Simulation summary

Experiment gives Cu2ZnGeSe4 (tetragonal) a density of 5.5 g/cm³. At the DFT-r2SCAN level, Cu2ZnGeSe4 [Aem2] shows a ρ_calc of 5.529 g/cc, a nearest-neighbor distance averaged over all atoms of 2.402 Å, an a-axis lattice constant of 7.922 Å, a cell parameter along the b axis of 7.929 Å and a lattice parameter c of 11.11 Å. At the DFT-r2SCAN level, Cu2Al [C2/c] shows a calculated electronic band gap of 0.00 eV. According to DFT-r2SCAN, Ti2Ag5 [R-3m] (under 3 GPa pressure) has a DOS within ~0.2 eV of EF of 0.538 states/eV per atom. According to DFT-PBEsol, Cr2Pt9Cu [P4/mmm] has a DOS within ~0.4 eV of EF of 1.109 states/eV per atom, a spin polarization near the Fermi level of 36.29 % and a largest atomic spin magnetic moment of 2.460 μ_B.